Simulation summary

When BaSeS (Cc) is calculated with PBE+D3(BJ), the volume is 31 Å³ per atom.